Simulation summary

Within LAK on r2SCAN geometries, an O atom (bonded to 2 In and 1 Ga; to 2 In, 1 Ga and 1 Zn without the defect; 3.07 Å from the defect) at an O vacancy (charge +2; the missing O was bonded to 2 Ga and 1 Zn; nearest metals Zn at 2.0 Å, Ga at 2.4 Å, Ga at 3.0 Å, Zn at 3.5 Å and In at 3.6 Å) in amorphous In-Ga-Zn oxide (In:Ga:Zn = 1:4:1) (remark: such values missed their lab check; a learned potential made the glass) is found to have a ¹⁷O C_Q of 3.78 MHz.